Relaxed structures from a DFT study of B substituting for Si at the coincidence interface of tetragonal MoSi2(110) with N-terminated WC-type TaN(0001)

They can include metastable forms and reference structures, such as a clean host or a free molecule. Learned potentials proposed many of the starting structures, and made any amorphous part.

A slab (BMo26N36Si51Ta27), relaxed in r2SCAN with the first 30 atoms held:
141
Lattice="9.0347 0 0 4.4959 7.8367 0 0 0 36.56" pbc="T T F"
Ta 1.524 0.861 13.285
Ta 4.496 0.863 13.322
Ta 2.999 3.505 13.303
Ta 4.472 6.081 13.3
Ta 7.511 6.122 13.287
Ta 10.539 6.083 13.31
Ta 7.519 0.87 13.385
Ta 6.007 3.479 13.376
Ta 9.02 3.482 13.363
N 9.16 1.657 14.522
N 10.509 4.342 14.503
N 4.483 4.357 14.505
N 7.504 4.51 14.52
N 12.018 6.946 14.511
N 2.969 1.717 14.634
N 5.902 1.678 14.597
N 5.995 6.963 14.581
N 8.972 6.95 14.637
Si 9.589 1.343 16.235
Si 7.448 5.036 16.233
Si 5.285 6.551 16.226
Mo 7.471 7.817 16.174
Si 5.327 1.342 16.294
Si 2.987 2.552 16.283
Si 9.707 6.548 16.286
Mo 5.165 3.935 16.488
Mo 9.79 3.927 16.455
Mo 11.992 7.749 16.491
Si 11.974 5.192 16.64
Si 7.537 2.621 16.73
B 6.019 1.737 4.971
N 6.024 1.747 6.346
N 3.039 1.766 6.503
N 9.005 1.766 6.51
N 4.514 4.324 6.505
N 7.522 4.324 6.509
N 10.53 4.358 6.48
N 6.009 6.971 6.526
N 9.051 6.986 6.503
N 12.003 6.992 6.506
Ta 1.504 0.868 7.505
Ta 2.99 3.493 7.471
Ta 9.037 3.492 7.48
Ta 4.503 6.099 7.501
Ta 7.508 6.101 7.505
Ta 10.524 6.084 7.473
Ta 4.471 0.848 7.552
Ta 7.57 0.848 7.559
Ta 6.013 3.535 7.558
N 6.016 1.742 9.019
N 2.998 1.717 9.087
N 9.028 1.718 9.098
N 4.521 4.368 9.089
N 7.494 4.368 9.097
N 10.521 4.352 9.074
N 5.999 6.965 9.105
N 8.989 6.973 9.088
N 12.045 6.976 9.091
Ta 3.002 3.481 10.443
Ta 10.52 6.099 10.445
Ta 1.501 0.868 10.457
Ta 4.513 0.871 10.461
Ta 7.523 0.872 10.473
Ta 6.011 3.483 10.471
Ta 9.017 3.48 10.458
Ta 4.499 6.097 10.455
Ta 7.506 6.098 10.457
N 10.523 4.353 11.85
N 6.013 1.74 11.902
N 9.029 1.744 11.881
N 3.009 1.756 11.863
N 4.5 4.351 11.856
N 7.516 4.356 11.879
N 5.991 6.96 11.854
N 9.027 6.964 11.865
N 12.019 6.966 11.859
Si 6.377 7.183 18.544
Si 4.073 0.617 18.607
Mo 1.847 1.938 18.631
Mo 8.608 5.864 18.631
Si 8.631 0.599 18.667
Mo 6.338 1.929 18.706
Si 4.108 3.24 18.666
Si 10.847 4.54 18.712
Si 6.327 4.578 18.666
Mo 4.102 5.865 18.713
Si 10.862 7.177 18.668
Si 8.643 3.263 18.769
Si 5.231 1.287 20.943
Si 9.769 1.288 20.921
Si 2.953 2.579 20.908
Si 7.466 2.581 20.946
Mo 5.229 3.894 20.939
Mo 9.744 3.901 20.937
Si 7.491 5.223 20.921
Si 12.02 5.219 20.931
Si 5.215 6.511 20.926
Si 9.714 6.506 20.91
Mo 7.472 7.818 20.913
Mo 11.986 7.824 20.938
Si 4.089 0.627 23.19
Si 8.612 0.627 23.199
Mo 1.838 1.947 23.19
Mo 6.361 1.935 23.197
Si 4.106 3.251 23.184
Si 8.623 3.25 23.189
Si 6.346 4.548 23.198
Si 10.858 4.547 23.202
Mo 4.089 5.866 23.184
Mo 8.613 5.853 23.192
Si 6.359 7.173 23.187
Si 10.869 7.169 23.193
Mo 5.217 3.914 25.423
Si 12.012 5.202 25.418
Mo 7.479 7.815 25.432
Si 5.238 1.303 25.463
Si 9.762 1.281 25.46
Si 2.97 2.58 25.477
Si 7.473 2.594 25.456
Mo 9.732 3.903 25.475
Si 7.494 5.219 25.471
Si 5.226 6.515 25.462
Si 9.725 6.517 25.486
Mo 11.999 7.795 25.472
Mo 6.365 2.002 27.579
Si 10.948 4.468 27.584
Si 4.081 0.63 27.712
Si 8.604 0.721 27.738
Mo 1.864 1.882 27.659
Si 6.37 4.561 27.65
Mo 4.095 5.809 27.657
Mo 8.63 5.888 27.709
Si 6.387 7.139 27.745
Si 8.598 3.19 27.816
Si 10.816 7.37 27.791
Si 4.185 3.196 27.856
Mo 10.906 5.788 29.634
Si 2.015 3.273 29.709
Si 8.787 4.421 29.793
Mo 13.011 7.037 29.771
Si 4.157 4.569 30.025

A slab (BMo26N36Si51Ta27), relaxed in r2SCAN with the first 30 atoms held:
141
Lattice="9.0347 0 0 4.4959 7.8367 0 0 0 36.56" pbc="T T F"
Ta 1.524 0.861 13.285
Ta 4.496 0.863 13.322
Ta 2.999 3.505 13.303
Ta 4.472 6.081 13.3
Ta 7.511 6.122 13.287
Ta 10.539 6.083 13.31
Ta 7.519 0.87 13.385
Ta 6.007 3.479 13.376
Ta 9.02 3.482 13.363
N 9.16 1.657 14.522
N 10.509 4.342 14.503
N 4.483 4.357 14.505
N 7.504 4.51 14.52
N 12.018 6.946 14.511
N 2.969 1.717 14.634
N 5.902 1.678 14.597
N 5.995 6.963 14.581
N 8.972 6.95 14.637
Si 9.589 1.343 16.235
Si 7.448 5.036 16.233
Si 5.285 6.551 16.226
Mo 7.471 7.817 16.174
Si 5.327 1.342 16.294
Si 2.987 2.552 16.283
Si 9.707 6.548 16.286
Mo 5.165 3.935 16.488
Mo 9.79 3.927 16.455
Mo 11.992 7.749 16.491
Si 11.974 5.192 16.64
Si 7.537 2.621 16.73
N 6.027 1.749 6.52
N 9.043 1.748 6.513
N 3.018 1.75 6.503
N 4.517 4.361 6.507
N 7.527 4.365 6.513
N 10.538 4.361 6.506
N 6.013 6.973 6.497
N 9.027 6.974 6.504
N 12.038 6.976 6.508
Ta 1.507 0.871 7.495
Ta 4.515 0.873 7.504
Ta 7.528 0.877 7.516
Ta 3.004 3.484 7.492
Ta 6.018 3.485 7.514
Ta 9.023 3.484 7.51
Ta 4.505 6.1 7.491
Ta 7.513 6.101 7.495
Ta 10.524 6.1 7.494
N 3.004 1.74 9.08
N 6.017 1.742 9.1
N 9.018 1.742 9.092
N 4.506 4.349 9.082
N 7.51 4.347 9.091
N 10.519 4.351 9.08
N 5.998 6.965 9.075
N 9.011 6.968 9.081
N 12.021 6.973 9.084
Ta 1.5 0.871 10.449
Ta 2.999 3.482 10.449
Ta 4.496 6.095 10.448
Ta 7.509 6.096 10.45
Ta 4.512 0.871 10.463
Ta 7.522 0.872 10.477
Ta 6.011 3.482 10.474
Ta 9.019 3.482 10.466
Ta 10.52 6.096 10.451
N 5.99 6.96 11.848
N 6.012 1.74 11.904
N 9.031 1.742 11.881
N 3.007 1.754 11.862
N 4.5 4.353 11.855
N 7.516 4.359 11.879
N 10.523 4.353 11.855
N 9.024 6.963 11.864
N 12.022 6.965 11.859
Si 6.376 7.184 18.545
Si 4.072 0.618 18.607
Mo 1.846 1.94 18.63
Mo 8.607 5.865 18.63
Si 8.632 0.601 18.666
Mo 6.337 1.93 18.705
Si 4.106 3.241 18.666
Si 10.846 4.54 18.712
Si 6.326 4.579 18.666
Mo 4.102 5.866 18.711
Si 10.861 7.178 18.669
Si 8.642 3.264 18.771
Si 5.229 1.289 20.944
Si 9.766 1.29 20.924
Si 2.951 2.581 20.909
Si 7.465 2.582 20.947
Mo 5.227 3.896 20.934
Mo 9.741 3.904 20.94
Si 7.49 5.225 20.921
Si 12.018 5.22 20.933
Si 5.212 6.512 20.925
Si 9.712 6.508 20.907
Mo 7.47 7.819 20.912
Mo 11.985 7.826 20.932
Si 4.084 0.631 23.194
Si 8.609 0.625 23.217
Mo 1.838 1.949 23.19
Mo 6.352 1.942 23.188
Si 4.103 3.253 23.183
Si 8.623 3.256 23.191
Si 6.344 4.55 23.194
Si 10.86 4.551 23.215
Mo 4.092 5.858 23.177
Mo 8.614 5.863 23.199
Si 6.355 7.176 23.18
Si 10.869 7.169 23.176
Si 7.467 2.587 25.447
Mo 5.221 3.908 25.414
Si 12.014 5.243 25.438
Mo 12.024 7.83 25.401
Si 5.245 1.277 25.451
Si 9.75 1.295 25.461
Si 2.955 2.598 25.487
Mo 9.73 3.908 25.493
Si 7.498 5.225 25.465
Si 5.227 6.517 25.459
Si 9.737 6.541 25.502
Mo 7.454 7.821 25.46
Si 4.042 0.727 27.626
Mo 6.296 1.954 27.612
Si 6.372 4.52 27.635
Si 10.949 4.565 27.575
Si 8.501 0.709 27.663
Mo 1.805 1.918 27.717
Mo 4.169 5.805 27.65
Mo 8.691 5.904 27.731
Si 4.17 3.248 27.799
Si 8.542 3.223 27.765
Si 6.478 7.118 27.822
B 10.124 7.616 28.396
Si 7.055 0.599 29.605
Mo 10.895 5.982 29.567
Mo 4.639 7.165 29.606
Si 2.244 3.355 29.703
Si 9.045 4.383 29.805
Si 4.088 4.793 30.119

A slab (BMo26N36Si51Ta27), relaxed in r2SCAN with the first 30 atoms held:
141
Lattice="9.0347 0 0 4.4959 7.8367 0 0 0 36.56" pbc="T T F"
Ta 1.524 0.861 13.285
Ta 4.496 0.863 13.322
Ta 2.999 3.505 13.303
Ta 4.472 6.081 13.3
Ta 7.511 6.122 13.287
Ta 10.539 6.083 13.31
Ta 7.519 0.87 13.385
Ta 6.007 3.479 13.376
Ta 9.02 3.482 13.363
N 9.16 1.657 14.522
N 10.509 4.342 14.503
N 4.483 4.357 14.505
N 7.504 4.51 14.52
N 12.018 6.946 14.511
N 2.969 1.717 14.634
N 5.902 1.678 14.597
N 5.995 6.963 14.581
N 8.972 6.95 14.637
Si 9.589 1.343 16.235
Si 7.448 5.036 16.233
Si 5.285 6.551 16.226
Mo 7.471 7.817 16.174
Si 5.327 1.342 16.294
Si 2.987 2.552 16.283
Si 9.707 6.548 16.286
Mo 5.165 3.935 16.488
Mo 9.79 3.927 16.455
Mo 11.992 7.749 16.491
Si 11.974 5.192 16.64
Si 7.537 2.621 16.73
B 9.02 5.218 6.001
N 7.772 4.497 6.365
N 10.27 4.5 6.357
N 9.018 6.662 6.356
N 2.975 1.724 6.469
N 6.061 1.719 6.487
N 9.035 1.761 6.509
N 4.51 4.394 6.472
N 6.027 6.957 6.492
N 12.015 6.958 6.503
Ta 1.512 0.87 7.457
Ta 4.516 0.916 7.518
Ta 7.523 0.875 7.485
Ta 3.043 3.46 7.51
Ta 5.98 3.464 7.524
Ta 4.506 6.091 7.454
Ta 9.024 3.385 7.599
Ta 7.43 6.143 7.59
Ta 10.609 6.145 7.588
N 10.549 4.337 9.042
N 9.013 6.995 9.044
N 9.016 1.743 9.121
N 3.033 1.755 9.084
N 5.992 1.756 9.103
N 4.508 4.319 9.087
N 7.489 4.337 9.055
N 5.999 6.965 9.103
N 12.019 6.975 9.114
Ta 1.502 0.872 10.447
Ta 3.003 3.479 10.443
Ta 4.496 6.092 10.446
Ta 4.512 0.875 10.457
Ta 7.519 0.874 10.476
Ta 6.007 3.48 10.467
Ta 9.018 3.483 10.468
Ta 7.51 6.095 10.452
Ta 10.517 6.095 10.454
N 5.989 6.961 11.848
N 6.013 1.739 11.903
N 9.03 1.741 11.882
N 3.006 1.753 11.86
N 4.499 4.354 11.854
N 7.516 4.358 11.881
N 10.522 4.353 11.857
N 9.023 6.962 11.866
N 12.022 6.965 11.859
Si 6.376 7.182 18.545
Si 4.072 0.615 18.607
Mo 1.846 1.937 18.631
Mo 8.607 5.863 18.631
Si 8.63 0.598 18.668
Mo 6.337 1.927 18.706
Si 4.106 3.239 18.666
Si 10.847 4.538 18.712
Si 6.326 4.577 18.666
Mo 4.101 5.864 18.713
Si 10.861 7.176 18.668
Si 8.642 3.262 18.769
Si 5.23 1.284 20.943
Si 9.767 1.286 20.921
Si 2.951 2.576 20.907
Si 7.465 2.579 20.946
Mo 5.227 3.891 20.939
Mo 9.743 3.898 20.937
Si 7.489 5.22 20.921
Si 12.018 5.216 20.931
Si 5.213 6.508 20.926
Si 9.712 6.503 20.91
Mo 7.47 7.815 20.913
Mo 11.984 7.821 20.938
Si 4.087 0.624 23.19
Si 8.609 0.623 23.198
Mo 1.835 1.943 23.19
Mo 6.359 1.931 23.197
Si 4.104 3.247 23.184
Si 8.62 3.247 23.189
Si 6.343 4.544 23.198
Si 10.856 4.543 23.202
Mo 8.61 5.849 23.191
Mo 4.086 5.862 23.184
Si 6.356 7.169 23.187
Si 10.866 7.166 23.193
Mo 5.214 3.909 25.423
Si 12.009 5.197 25.418
Mo 7.475 7.81 25.432
Si 5.234 1.298 25.463
Si 9.758 1.276 25.461
Si 2.966 2.576 25.477
Si 7.47 2.589 25.456
Mo 9.728 3.898 25.475
Si 7.49 5.215 25.47
Si 5.223 6.511 25.462
Si 9.721 6.512 25.486
Mo 11.996 7.79 25.472
Mo 6.361 1.996 27.58
Si 10.944 4.463 27.583
Si 6.367 4.554 27.649
Si 4.077 0.624 27.713
Si 8.6 0.717 27.738
Mo 1.861 1.876 27.659
Mo 4.092 5.804 27.656
Mo 8.626 5.881 27.709
Si 6.383 7.133 27.747
Si 8.594 3.187 27.816
Si 10.811 7.363 27.79
Si 4.182 3.191 27.854
Mo 10.907 5.784 29.633
Si 2.021 3.269 29.709
Si 8.79 4.417 29.795
Mo 13.014 7.031 29.771
Si 4.156 4.564 30.026
